DFT-r2SCAN run on Ba6Y2Ti4O17 in P63/mmc, (10-10) surface, ending in 2 O (out of Ba4Ti4O6) over 2 O, Ba4Ti4O4 (out of Ba4Ti4O6) and 8 O finished: occupied surface-state energy referenced to the valence band top = 1.22 eV, E_CBM − ESS (lowest unoccupied surface state) = 1.17 eV, scalar surface stress ½ Tr f (positive if tensile) = 0.5 N/m
r²SCAN+rVV10 run on Na3YBr6 (sodium yttrium bromide) in P2_1/c, (010) surface plane, half a plane of Br termination above half a plane of Br, Na, Br, NaY, Br, Na, 2 Br, 2 Br and Na finished: occupied surface-state energy referenced to the valence band top = 0.20 eV, scalar surface stress ½ Tr f (positive if tensile) = 0.1 N/m
r²SCAN+rVV10 run on barium zinc selenide Ba2ZnSe3 in Pnma, (100) surface plane, Ba termination above Se, half a plane of Ba, Se, Zn and Se finished: occupied surface-state energy referenced to the valence band top = 0.34 eV, E_CBM − ESS (lowest unoccupied surface state) = 0.43 eV, scalar surface stress ½ Tr f (positive if tensile) = -0.1 N/m
DFT-r2SCAN run on Mg2(BO3)F in Pnma, (110) surface plane, half a plane of O termination above B finished: occupied surface-state energy referenced to the valence band top = 0.34 eV, E_CBM − ESS (lowest unoccupied surface state) = 0.68 eV, scalar surface stress ½ Tr f (positive if tensile) = 1.2 N/m
DFT-r2SCAN run on sillimanite (Al2SiO5), (210) surface plane, half a plane of AlO termination above half a plane of O, half a plane of O, half a plane of SiO2, half a plane of Al, half a plane of SiO2, half a plane of O, half a plane of O, AlO, Al, half a plane of AlO and O finished: occupied surface-state energy referenced to the valence band top = 0.46 eV, E_CBM − ESS (lowest unoccupied surface state) = 0.68 eV, scalar surface stress ½ Tr f (positive if tensile) = 0.9 N/m
DFT-r2SCAN run on Sr2PdIrO6 in C2/m, (31-1) surface, ending in O over O, O and Sr2PdIr finished: occupied surface-state energy referenced to the valence band top = 0.24 eV, scalar surface stress ½ Tr f (positive if tensile) = 0.4 N/m
r²SCAN+U run on TaVO4 in P21/c, (10-1) surface, ending in 2 O over TaV finished: occupied surface-state energy referenced to the valence band top = 0.15 eV, scalar surface stress ½ Tr f (positive if tensile) = 0.5 N/m
DFT-r2SCAN run on cobaltite (cobalt sulfarsenide), (100) surface plane, AsS termination above 2 Co finished: occupied surface-state energy referenced to the valence band top = 0.49 eV, E_CBM − ESS (lowest unoccupied surface state) = 0.29 eV, scalar surface stress ½ Tr f (positive if tensile) = -0.3 N/m
r²SCAN+U run on barium nickel rhodium oxide Ba2NiRhO6 in Fm-3m, (111) surface plane, half a plane of Ni termination above BaO3 finished: occupied surface-state energy referenced to the valence band top = 0.15 eV, scalar surface stress ½ Tr f (positive if tensile) = -0.7 N/m
DFT-r2SCAN run on Cu2VO3(PO4) in Cm, (010) surface plane, Cu termination above 2 O finished: occupied surface-state energy referenced to the valence band top = 0.16 eV, E_CBM − ESS (lowest unoccupied surface state) = 0.15 eV, scalar surface stress ½ Tr f (positive if tensile) = -0.4 N/m
DFT-r2SCAN run on LiIO4 (lithium periodate) in P2_1/c, (10-1) surface plane, half a plane of O termination above half a plane of O, O, O, I, 2 Li, I, O, O, 2 O, 2 O and O finished: occupied surface-state energy referenced to the valence band top = 0.44 eV, scalar surface stress ½ Tr f (positive if tensile) = 0.1 N/m
r²SCAN+U run on rubidium cobalt fluoride Rb2CoF4 in I4/mmm, (100) surface plane, Rb2CoF4 termination above Rb2CoF4 finished: occupied surface-state energy referenced to the valence band top = 0.11 eV, scalar surface stress ½ Tr f (positive if tensile) = 0.7 N/m